First-principles data

At the PBE+D3(BJ) level, In2MgSiO6 (P-6m2, #187) (lattice parameters set to CdIn2SiO6 values) shows an average nearest-neighbor distance of 1.955 angstrom and a mean bond length between the Mg site and its 3 nearest neighbours of 2.005 angstrom.
At the GGA-PBE level, AlGa2P3 (Imm2, #44) (shear strain of +4.5% between the [001] and [100] directions) shows an average nearest-neighbor distance of 2.363 angstrom, a smallest first-neighbour distance of aluminum of 2.359 angstrom and a longest Al–X distance (X = first-shell neighbor) of 2.404 angstrom.
According to GGA-PBEsol, CuNi2Ru2 (C2/m, #12) (-2.4% biaxial (100) strain at constant perpendicular cell length) has an average nearest-neighbor distance of 2.449 angstrom, a smallest first-neighbour distance of nickel of 2.397 angstrom and a longest Ni–X distance (X = first-shell neighbor) of 2.596 angstrom.
At the GGA-PBEsol level, InAlAsBi (Pmm2, #25) (lattice parameters set to InAlAsSb values) shows an average nearest-neighbor distance of 2.572 angstrom and a mean bond length between the Bi site and its 4 nearest neighbours of 2.739 angstrom.
At the PBE+D3(BJ) level, WMo2ReS8 (Pmm2) (+1.5% uniaxial strain along [001], other dimensions held) shows an average nearest-neighbor distance of 2.396 angstrom, a smallest first-neighbour distance of tungsten of 2.405 angstrom and a longest W–X distance (X = first-shell neighbor) of 2.411 angstrom.
According to GGA-PBE, Pd2SeTe (P-6m2, #187) (+2% biaxial (11-20) strain at constant perpendicular cell length) has an average nearest-neighbor distance of 2.763 angstrom, a smallest first-neighbour distance of palladium of 2.755 angstrom and a longest Pd–X distance (X = first-shell neighbor) of 2.961 angstrom.
According to GGA-PBE, an atomically thin sheet of GaSbTe3 has an average nearest-neighbor distance of 2.818 angstrom, a distance between the outermost atomic planes of 7.361 angstrom, a lattice constant a of 4.142 angstrom, a cell length b of 7.202 angstrom and a mean bond length between the Ga site and its 6 nearest neighbours of 3.005 angstrom.
According to GGA-PBE, BiSb3Pb4O14 (R-3m, #166) (lattice parameters set to BiSb3Sn4O14 values) has an average nearest-neighbor distance of 2.187 angstrom and a mean bond length between the Pb site and its 6 nearest neighbours of 2.145 angstrom.
At the PBE+D3(BJ) level, PtNbSe4 (P2/m, #10) (lattice parameters set to NbPtS4 values) shows an average nearest-neighbor distance of 2.532 angstrom and a mean bond length between the Se site and its 3 nearest neighbours of 2.547 angstrom.
According to GGA-PBEsol, Zn3O4 (Fd-3m, #227) (lattice parameters set to Mn3O4 values) has an average nearest-neighbor distance of 1.959 angstrom and a first-shell ⟨d⟩ at the Zn site of 2.003 angstrom.
According to GGA-PBEsol, an atomically thin sheet of WVZr2Se8 (lattice parameters set to Zr2VWS8 values) has an average nearest-neighbor distance of 2.537 angstrom, a distance between the outermost atomic planes of 3.425 angstrom and a mean bond length between the Se site and its 3 nearest neighbours of 2.576 angstrom.
At the GGA-PBE level, orthorhombic nickel germanide (Pnma, #62) (shear strain of +2.25% between the [001] and [010] directions) shows an average nearest-neighbor distance of 2.356 angstrom, a smallest first-neighbour distance of nickel of 2.356 angstrom and a longest Ni–X distance (X = first-shell neighbor) of 2.866 angstrom.
According to r²SCAN, HgPt2Te3 (P-3m1, #164) (-3% biaxial (0001) strain at constant perpendicular cell length) has an average nearest-neighbor distance of 2.656 angstrom, a smallest first-neighbour distance of platinum of 2.611 angstrom and a longest Pt–X distance (X = first-shell neighbor) of 2.847 angstrom.
According to GGA-PBEsol, CoFeCeGe2 (I-4m2, #119) (+2% biaxial (001) strain at constant perpendicular cell length) has an average nearest-neighbor distance of 2.510 angstrom, a smallest first-neighbour distance of cerium of 3.169 angstrom and a longest Ce–X distance (X = first-shell neighbor) of 3.206 angstrom.
According to GGA-PBEsol, Sn3SSe2 (I4/mmm) (on the lattice of Ge3SSe2) has an average nearest-neighbor distance of 2.709 angstrom and a mean bond length between the Sn site and its 6 nearest neighbours of 2.747 angstrom.
At the GGA-PBE level, Ni2CoSi6 (P-3m1, #164) (shear strain of +2.25% between the [1-100] and [0001] directions) shows an average nearest-neighbor distance of 2.317 angstrom, a smallest first-neighbour distance of cobalt of 2.296 angstrom and a longest Co–X distance (X = first-shell neighbor) of 2.334 angstrom.
According to GGA-PBEsol, GeZrTi2O8 (Cmm2) (on the lattice of HfZrTi2O8) has an average nearest-neighbor distance of 1.962 angstrom and a mean bond length between the Ge site and its 6 nearest neighbours of 1.964 angstrom.
According to GGA-PBE, Mo3RuNi2Si3 (P3m1) (+1% biaxial strain in the (0001) plane, other dimensions held) has an average nearest-neighbor distance of 2.421 angstrom, a smallest first-neighbour distance of ruthenium of 2.449 angstrom and a longest Ru–X distance (X = first-shell neighbor) of 2.571 angstrom.
According to GGA-PBE, LiNaSb2F12 (R-3m, #166) (lattice parameters set to NaLiAs2F12 values) has an average nearest-neighbor distance of 1.922 angstrom and a mean bond length between the Sb site and its 6 nearest neighbours of 1.902 angstrom.
According to GGA-PBE, an atomically thin sheet of CuSr2O2I2 (biaxially strained in plane by -0.5%) has an average nearest-neighbor distance of 2.578 angstrom, a distance between the outermost atomic planes of 6.922 angstrom, a smallest first-neighbour distance of iodine of 3.367 angstrom and a longest I–X distance (X = first-shell neighbor) of 3.461 angstrom.
At the GGA-PBE level, InScN2 (Cm, #8) (-2.25% [010] uniaxial strain, lateral dimensions fixed) shows an average nearest-neighbor distance of 2.259 angstrom, a smallest first-neighbour distance of indium of 2.305 angstrom and a longest In–X distance (X = first-shell neighbor) of 2.355 angstrom.
According to GGA-PBE, HfO2 (Pa-3) (remark: doubtful) has an average nearest-neighbor distance of 2.121 angstrom.
At the GGA-PBEsol level, CdZnO2 (P3m1) (on the lattice of MgZnO2) shows an average nearest-neighbor distance of 1.940 angstrom and a mean bond length between the Cd site and its 4 nearest neighbours of 2.061 angstrom.
At the GGA-PBEsol level, yttrium orthoaluminate (R-3c, #167) (shear strain of +1.12% between the [0001] and [1-100] directions) shows an average nearest-neighbor distance of 1.954 angstrom, a smallest first-neighbour distance of yttrium of 2.227 angstrom and a longest Y–X distance (X = first-shell neighbor) of 2.235 angstrom.
According to GGA-PBE, AgY6Zn (P-6m2, #187) (lattice parameters set to MgY6Ag values) has an average nearest-neighbor distance of 3.360 angstrom and a mean bond length between the Zn site and its 12 nearest neighbours of 3.424 angstrom.
According to GGA-PBEsol, PbAu2CO (Amm2, #38) (lattice parameters set to Au2GeCO values) has an average nearest-neighbor distance of 2.025 angstrom and a mean bond length between the Pb site and its 9 nearest neighbours of 2.876 angstrom.
According to GGA-PBE, Hf7Sr2O16 (R-3, #148) (-2.25% biaxial (0001) strain at constant perpendicular cell length) has an average nearest-neighbor distance of 2.093 angstrom, a smallest first-neighbour distance of hafnium of 2.022 angstrom and a longest Hf–X distance (X = first-shell neighbor) of 2.274 angstrom.
According to GGA-PBEsol, CuNi2Co5 (P3m1, #156) (lattice parameters set to Co5Ag2Cu values) has an average nearest-neighbor distance of 2.530 angstrom and a mean bond length between the Ni site and its 12 nearest neighbours of 2.592 angstrom.
According to GGA-PBE, rutile germanium dioxide (P4_2/mnm, #136) (shear strain of +4.5% between the [100] and [001] directions) has an average nearest-neighbor distance of 1.878 angstrom, a smallest first-neighbour distance of germanium of 1.878 angstrom and a longest Ge–X distance (X = first-shell neighbor) of 1.948 angstrom.
According to GGA-PBEsol, MoFeNi2 (Pmmm) (+3% biaxial strain in the (001) plane, other dimensions held) has an average nearest-neighbor distance of 2.478 angstrom, a smallest first-neighbour distance of iron of 2.506 angstrom and a longest Fe–X distance (X = first-shell neighbor) of 2.619 angstrom.
According to GGA-PBEsol, Mo6PtAl (Pm-3) (+2.25% uniaxial strain along [111], other dimensions held) has an average nearest-neighbor distance of 2.527 angstrom, a smallest first-neighbour distance of aluminum of 2.761 angstrom and a longest Al–X distance (X = first-shell neighbor) of 2.785 angstrom.
According to GGA-PBE, NiLa2O4 (Fmmm, #69) (shear strain of +3% between the [110] and [001] directions) has an average nearest-neighbor distance of 2.138 angstrom, a smallest first-neighbour distance of lanthanum of 2.333 angstrom and a longest La–X distance (X = first-shell neighbor) of 2.837 angstrom.